Calculated properties

DFT (r2SCAN) predicts that La3Mg4Ge4 (Immm) (remark: metallic, and in good metals electrons carry most of the heat) has a ratio of bulk to shear moduli (K/G) of 1.56, a P-wave velocity VP of 4.73 km/s, a transverse wave speed cT of 2.78 km/s, an average sound velocity of 3.08 km/s, a Debye temp. of 318 K and a minimum lattice thermal conductivity of 0.69 W/(m·K).
DFT (r2SCAN) gives tetragonal ZrTiGe₂Sb₂ (#99) an absorptive part of the interband relative permittivity at 0.5 eV of 20, an absorptive part of the interband relative permittivity at 0.75 eV of 16, an absorptive part of the interband relative permittivity at 1 eV of 16, an absorptive part of the interband relative permittivity at 1.25 eV of 16, an absorptive part of the interband relative permittivity at 1.5 eV of 15 and an absorptive part of the interband relative permittivity at 2 eV of 23.
r2SCAN + SOC predicts that monoclinic C₂H₃CuN₄ (#14) has an energy separation of the spin-split valence bands of 0.00 meV, a coefficient α of the SOC-induced valence-band spin splitting of 0.00 eV Å, an energy separation of the spin-split conduction bands of 0.00 meV and a conduction-band spin-splitting coefficient α of 0.00 eV Å.
r2SCAN shifted to the HSE06 gap predicts that CsAu(SeO4)2 (C2/m) has a n (λ = 589 nm, E at 31° to c) of 1.72, a refractive index n along [010] at λ = 589 nm of 1.95 and a n (λ = 589 nm, E at 56° to a) of 1.98.
r2SCAN+rVV10 predicts that orthorhombic KNa₂Sn₂Br₇ (#44) has a calculated spin-orbit-corrected direct band-gap energy of 1.03 eV.
DFT (r2SCAN) gives monoclinic Y(SeO₃)F (#11) an electron mass in a direction 27° away from the perpendicular to the b–c plane of 1.4 mₑ, a b-axis electron effective mass of 1.4 mₑ and a me* at 27° from c of 4.5 mₑ.
DFT (r2SCAN) gives tetragonal Fe₃Rh (#123) a real part of the relative permittivity at 633 nm of 4.1 and an imaginary part of the dielectric constant at a wavelength of 633 nm of 24.
DFT (r2SCAN) predicts that Nb2CoPt (P4/mmm) has a mean Bader effective charge QB of Nb of 0.97 e, a mean Bader effective charge QB of Co of -0.33 e and a mean Bader effective charge QB of Pt of -1.61 e.